bare amorphous InGaZnO4, surface Zn atom (bonded to 3 O, and to C of the adsorbate; 1.6 Å below the adsorbate-free surface's top heavy atom) beside intact adsorbed InEt3, coverage 0.86 per nm² | r2SCAN+rVV10 (remark: one small patch, and a learned potential made the glass; at best metastable, as a reacted form is lower) | shortest Zn–O bond: 1.90 Å | Zn-O bond length (max): 2.04 Å | substrate–adsorbate bond distance d(Zn–C): 2.28 Å